Calculated properties

Ru substituting for one Si atom at a depth of 5.1 Å in Si/Ti-terminated Ti$_{5}$Si$_{3}$(0001) was studied in r2SCAN+rVV10 on rescaled rev-vdW-DF2 geometries (remark: the same calculation in rev-vdW-DF2 missed its lab check on pure metals; the slab may have a lower magnetic state; run without spin, though it may be magnetic), where its substitution energy (Ru taken from solid Ru, Si returned to solid Si) equals 1.77 eV.
Sc in place of one Ti atom 3.1 Å below the Si/Ti-terminated TiSi(210) surface (axes b < c < a) was studied in BEEF-vdW on rescaled rev-vdW-DF2 geometries (remark: the same calculation in rev-vdW-DF2 missed its lab check on pure metals), where its substitution energy (Sc taken from solid Sc, Ti returned to solid Ti) equals 0.18 eV and its segregation energy (from the like site 5.1 Å deep, negative if this site is favored) equals -0.06 eV.
Within RPBE on rescaled rev-vdW-DF2 geometries, S substituted for one N atom 2.1 Å below the TiN(100) surface (remark: the same calculation in rev-vdW-DF2 missed its lab check on pure metals) is found to have a substitution energy (S taken from gaseous H2S minus H2, N returned to gaseous NH3 minus 3/2 H2) of 2.74 eV and a segregation energy (from the like site 4.3 Å deep, negative if this site is favored) of 0.29 eV.
one Sc-for-Si substitution 0.4 Å deep in TaSi$_{2}$(10-12) with Si termination was studied in BEEF-vdW on rescaled rev-vdW-DF2 geometries (remark: the same calculation in rev-vdW-DF2 missed its lab check on pure metals), where its substitution energy (Sc taken from solid Sc, Si returned to solid Si) equals 0.03 eV and its segregation energy (from the like site 4.2 Å deep, negative if this site is favored) equals -1.34 eV.
Within r2SCAN+rVV10 on rescaled rev-vdW-DF2 geometries, magnesium incorporated substitutionally at one site in the highest atomic plane of the stepped rhodium (211) surface (remark: the same calculation in rev-vdW-DF2 missed its lab check on pure metals; the slab may have a lower magnetic state) is found to have a substitution energy (Mg taken from solid Mg, Rh returned to solid Rh) of -1.84 eV and a segregation energy (from the like site 4.5 Å deep, negative if this site is favored) of -1.25 eV.
a single Ir-on-Al antisite defect 4.4 Å under the IrAl(110) surface with Al/Ir termination was studied in rev-vdW-DF2 (remark: this method missed its lab check on pure metals), where its substitution energy (Ir taken from solid Ir, Al returned to solid Al) equals 4.01 eV.
silicon in place of an tungsten atom in amorphous Ni$_{55}$W$_{45}$ (mean over sites) was studied in PBEsol on r2SCAN geometries (remark: not checked against measurements; a learned potential made the glass; only 1 site gave a value), where its substitution energy (against bulk Si and bulk W) equals -0.95 eV.
Within RPBE on rescaled rev-vdW-DF2 geometries, Rh in place of one Al atom 1.1 Å below the Al-terminated Al3Ta(110) surface (remark: the same calculation in rev-vdW-DF2 missed its lab check on pure metals) is found to have a substitution energy (Rh taken from solid Rh, Al returned to solid Al) of -0.23 eV and a segregation energy (from the like site 4.0 Å deep, negative if this site is favored) of -0.85 eV.
F in place of one Ru atom 0.3 Å below the Ru(10-11) surface (F relaxes off the site) was studied in r2SCAN+rVV10 on rescaled rev-vdW-DF2 geometries (remark: the same calculation in rev-vdW-DF2 missed its lab check on pure metals), where its substitution energy (F taken from gaseous HF minus ½ H2, Ru returned to solid Ru) equals 0.38 eV and its segregation energy (from the like site 4.4 Å deep, negative if this site is favored) equals -4.02 eV.
hafnium replacing one cobalt atom in the outermost layer of the (110) surface of CoSi$_{2}$ terminated by cobalt and silicon (Hf relaxes off the site) was studied in rev-vdW-DF2 (remark: this method missed its lab check on pure metals), where its substitution energy (Hf taken from solid Hf, Co returned to ferromagnetic solid Co) equals 0.46 eV and its segregation energy (from the like site 3.8 Å deep, negative if this site is favored) equals -1.89 eV.
silicon in place of an tantalum atom in amorphous Ni$_{50}$Ta$_{50}$ (mean over sites) was studied in RPBE on r2SCAN geometries (remark: not checked against measurements; a learned potential made the glass; only 2 sites gave a value), where its substitution energy (against bulk Si and bulk Ta) equals -0.94 eV.
Within r2SCAN+rVV10 on rescaled rev-vdW-DF2 geometries, substitutional Zn on the Ta site 0.6 Å below the N-terminated ε-TaN(10-11) surface (remark: the same calculation in rev-vdW-DF2 missed its lab check on pure metals) is found to have a substitution energy (Zn taken from solid Zn, Ta returned to solid Ta) of 1.76 eV and a segregation energy (from the like site 3.7 Å deep, negative if this site is favored) of -2.20 eV.
La on Cu's site in amorphous Cu50Zr50 (mean over sites) was studied in RPBE on r2SCAN geometries (remark: not checked against measurements; a learned potential made the glass), where its substitution energy (against bulk La and bulk Cu) equals 1.61 eV.
Ru in place of one Al atom in the top plane of the Al/Ru-terminated RuAl(110) surface was studied in r2SCAN+rVV10 on rescaled rev-vdW-DF2 geometries (remark: the same calculation in rev-vdW-DF2 missed its lab check on pure metals; the slab may have a lower magnetic state), where its substitution energy (Ru taken from solid Ru, Al returned to solid Al) equals 2.30 eV.
one hafnium atom incorporated on the silicon sublattice of ScSi at 0.4 Å below the scandium-terminated (010) face (axes c < a < b) was studied in BEEF-vdW on rescaled rev-vdW-DF2 geometries (remark: the same calculation in rev-vdW-DF2 missed its lab check on pure metals; run without spin, though it may be magnetic), where its substitution energy (Hf taken from solid Hf, Si returned to solid Si) equals 3.24 eV.
Within r2SCAN+rVV10 on rescaled rev-vdW-DF2 geometries, platinum replacing one molybdenum atom 1.7 Å beneath the silicon-terminated (10-11) face of hexagonal MoSi$_{2}$ (remark: the same calculation in rev-vdW-DF2 missed its lab check on pure metals) is found to have a substitution energy (Pt taken from solid Pt, Mo returned to solid Mo) of 0.45 eV and a segregation energy (from the like site 4.6 Å deep, negative if this site is favored) of -0.89 eV.
a single rhodium solute atom on a substitutional site 4.5 Å below the (0001) surface of titanium was studied in RPBE on rescaled rev-vdW-DF2 geometries (remark: the same calculation in rev-vdW-DF2 missed its lab check on pure metals; magnetic, but relaxed without spin), where its substitution energy (Rh taken from solid Rh, Ti returned to solid Ti) equals -0.99 eV.
Within BEEF-vdW on rescaled rev-vdW-DF2 geometries, a single Pd_Ir defect on a site 0.7 Å under the stepped (211) surface of Ir (remark: the same calculation in rev-vdW-DF2 missed its lab check on pure metals) is found to have a substitution energy (Pd taken from solid Pd, Ir returned to solid Ir) of 0.00 eV and a segregation energy (from the like site 4.6 Å deep, negative if this site is favored) of -0.51 eV.
Within rev-vdW-DF2, Rh in place of one Ta atom 4.6 Å below the Ta(110) surface (remark: this method missed its lab check on pure metals) is found to have a substitution energy (Rh taken from solid Rh, Ta returned to solid Ta) of -1.37 eV.
the Al-terminated NiAl(100) slab with one Mg atom substituted for Al in its uppermost atomic plane was studied in BEEF-vdW on rescaled rev-vdW-DF2 geometries (remark: the same calculation in rev-vdW-DF2 missed its lab check on pure metals; the clean slab may be magnetic), where its substitution energy (Mg taken from solid Mg, Al returned to solid Al) equals -0.31 eV.
Within r2SCAN+rVV10 on rescaled rev-vdW-DF2 geometries, Zn substituted for one Si atom 5.1 Å below the Si-terminated C49-TiSi$_{2}$(021) surface (axes a < c < b) (remark: the same calculation in rev-vdW-DF2 missed its lab check on pure metals; the real surface would probably be partly covered by its own adatoms) is found to have a substitution energy (Zn taken from solid Zn, Si returned to solid Si) of 0.48 eV.
substitutional Rh on the Si site 0.6 Å below the Ni-terminated δ-Ni$_{2}$Si(100) surface (axes b < a < c) was studied in r2SCAN+rVV10 on rescaled rev-vdW-DF2 geometries (remark: the same calculation in rev-vdW-DF2 missed its lab check on pure metals; the clean slab may be magnetic), where its substitution energy (Rh taken from solid Rh, Si returned to solid Si) equals 2.56 eV.
Within rev-vdW-DF2, iridium incorporated substitutionally at one site in the highest atomic plane of the stepped molybdenum (321) surface (remark: this method missed its lab check on pure metals) is found to have a substitution energy (Ir taken from solid Ir, Mo returned to solid Mo) of -0.69 eV and a segregation energy (from the like site 4.0 Å deep, negative if this site is favored) of -0.92 eV.
antimony in place of an ruthenium atom in amorphous Ru$_{37}$Ta$_{37}$N$_{26}$ (mean over sites) was studied in PBEsol on r2SCAN geometries (remark: not checked against measurements; a learned potential made the glass; only 2 sites gave a value), where its substitution energy (against bulk Sb and bulk Ru) equals 0.35 eV.
Within RPBE on r2SCAN geometries, Pt on Ta's site in amorphous Ta39Al14N47 (mean over sites) (remark: not checked against measurements; a learned potential made the glass) is found to have a substitution energy (against bulk Pt and bulk Ta) of 1.25 eV.
Nb in place of one Rh atom 0.5 Å below the Si-terminated MnP-type RhSi(011) surface (axes b < a < c) was studied in BEEF-vdW on rescaled rev-vdW-DF2 geometries (remark: the same calculation in rev-vdW-DF2 missed its lab check on pure metals), where its substitution energy (Nb taken from solid Nb, Rh returned to solid Rh) equals 1.82 eV and its segregation energy (from the like site 3.3 Å deep, negative if this site is favored) equals 0.17 eV.
Within RPBE on rescaled rev-vdW-DF2 geometries, Rh in place of one Al atom in the top plane of the Al/Rh-terminated RhAl(110) surface (remark: the same calculation in rev-vdW-DF2 missed its lab check on pure metals) is found to have a substitution energy (Rh taken from solid Rh, Al returned to solid Al) of 2.35 eV and a segregation energy (from the like site 4.3 Å deep, negative if this site is favored) of -0.60 eV.
Within DFT-r2SCAN, magnesium in place of an zirconium atom in amorphous Ni$_{50}$Zr$_{50}$ (mean over sites) (remark: not checked against measurements; a learned potential made the glass; only 2 sites gave a value) is found to have a substitution energy (against bulk Mg and bulk Zr) of 0.36 eV.
Within BEEF-vdW on rescaled rev-vdW-DF2 geometries, the Ir_Co defect 2.1 Å beneath the Al/Co-terminated (110) surface of CoAl (remark: the same calculation in rev-vdW-DF2 missed its lab check on pure metals) is found to have a substitution energy (Ir taken from solid Ir, Co returned to ferromagnetic solid Co) of -0.62 eV and a segregation energy (from the like site 4.1 Å deep, negative if this site is favored) of -0.01 eV.
Within DFT-r2SCAN, hafnium in place of an tantalum atom in amorphous Ni$_{50}$Ta$_{50}$ (mean over sites) (remark: not checked against measurements; a learned potential made the glass; only 2 sites gave a value) is found to have a substitution energy (against bulk Hf and bulk Ta) of 0.04 eV.
Within r2SCAN+rVV10 on rescaled rev-vdW-DF2 geometries, Pd in place of one Si atom 3.0 Å below the Si-terminated NiSi2(111) surface (remark: the same calculation in rev-vdW-DF2 missed its lab check on pure metals) is found to have a substitution energy (Pd taken from solid Pd, Si returned to solid Si) of -0.28 eV and a segregation energy (from the like site 4.6 Å deep, negative if this site is favored) of 0.15 eV.
Within RPBE on rescaled rev-vdW-DF2 geometries, a single zirconium solute atom on a substitutional site 2.1 Å below the (111) surface of copper (remark: the same calculation in rev-vdW-DF2 missed its lab check on pure metals) is found to have a substitution energy (Zr taken from solid Zr, Cu returned to solid Cu) of 0.32 eV and a segregation energy (from the like site 4.1 Å deep, negative if this site is favored) of -0.11 eV.